Simulation summary

DFT-r2SCAN run on spinel Na2O4W, (110) facet finished: E_surf = 0.66 J m-2
DFT-r2SCAN run on monoclinic C3N2Ti8 (space group C2/m), (111) facet finished: E_surf = 2.38 J m-2
DFT-r2SCAN run on Ni2In-type GeMnNi, (11-24) facet (remark: perhaps lowered by a distortion) finished: E_surf = 1.28 J m-2
DFT-r2SCAN run on tetragonal CMo2Si2Th (space group P4/mmm), (102) facet finished: E_surf = 1.99 J m-2
r2SCAN+rVV10 run on triclinic AgBiP2S6 (space group P-1), (01-1) facet finished: E_surf = 0.19 J m-2
DFT-r2SCAN run on cubic TaZn3 (space group Pm-3m), (311) facet finished: E_surf = 2.25 J m-2
r2SCAN+rVV10 run on orthorhombic I2STl4 (space group Pbam), (021) facet finished: E_surf = 0.24 J m-2
DFT-r2SCAN run on tetragonal Ca5Ni3 (space group I4/mcm), (001) facet, another termination, nonmagnetic calculation finished: E_surf = 0.62 J m-2
r2SCAN+rVV10 run on triclinic PS4Sb (space group P-1), (011) facet finished: E_surf = 0.12 J m-2
r2SCAN+rVV10 run on monoclinic BrI2Si (space group C2/m), (20-1) facet finished: E_surf = 0.11 J m-2
DFT-r2SCAN run on BiNi4O8 (space group R-3m), (01-15) surface finished: E_surf = 0.64 J m-2
DFT-r2SCAN run on Sc6Au5Cd (space group Cmmm), (112) surface finished: E_surf = 1.30 J m-2